formula  system  method  remark  O 1s binding energy shift in the initial-state approximation, relative to the O mean in the pristine film [eV]  initial-state O 1s core-level binding energy shift relative to the same atom in the defect-free structure [eV]
a-InGaZnO$_{4}$ (low density, 5.53 g/cc)  O atom (bonded to 1 In and 2 Ga; 2.57 Å from the defect) at an O vacancy holding one H (charge -1; as H on metal; the missing O was bonded to 1 In, 2 Ga and 1 Zn; nearest metals Ga at 1.8 Å, In at 2.5 Å, Ga at 2.5 Å, Zn at 2.7 Å and Zn at 2.9 Å)  DFT-r2SCAN  not checked against measurements; a learned potential made the glass; it may ionize in a larger cell; metals trap two of the electrons, and in HSE06 such forms are almost never as stable as charge +1; includes a lasting rearrangement of the glass; without the cell's charged background, about 0.2 eV higher per unit of positive charge; with the core hole its sign may differ  0.38  0.13